DFT results

Compound & Case & Method & Remark & Result \\
\hline
HfO$_{2}$/SiO$_{2}$ gate stack on Si$_{0.75}$Ge$_{0.25}$(001) biaxially strained to Si & O atom (bonded to 2 Si at 1.66 Å with an angle of 157°; 1.4 Å from the defect's centre; 0.3 Å into the Si0.75Ge0.25 from the Si0.75Ge0.25/SiO2 interface at the channel's upper face) at a Si vacancy (charge -2; 1.7 Å into the Si0.75Ge0.25 from the Si0.75Ge0.25/SiO2 interface at the channel's upper face) in a stack & HSE06 ΔSCF & atoms' shifts narrowly missed their lab check; one small model of the interface; the alloy is an ordered stand-in; atoms move off their sites & core-level O 1s binding-energy shift (relative to the same atom without the defect) -0.88 eV \\
amorphous ZrO2 on amorphous Al2O3 & O vacancy (charge 0; 4.1 Å into the amorphous ZrO2 from the interface; nearest its centre are O at 1.7 Å, O at 2.1 Å and O at 2.1 Å) in a stack & PBEsol on HSE06 geometries & atoms' shifts narrowly missed their lab check; one small model of the interface; includes a wider rearrangement of the stack & initial-state Zr 3d binding-energy shift caused by the defect (one atom 3.5 Å from the defect's centre) -0.07 eV; initial-state Zr 3d binding-energy shift caused by the defect (one atom 3.6 Å from the defect's centre) 0.30 eV; initial-state O 1s binding-energy shift caused by the defect (one atom 3.7 Å from the defect's centre) 0.15 eV; initial-state O 1s binding-energy shift caused by the defect (one atom 3.8 Å from the defect's centre) -0.05 eV; initial-state Zr 3d binding-energy shift caused by the defect (one atom 3.8 Å from the defect's centre) 0.17 eV \\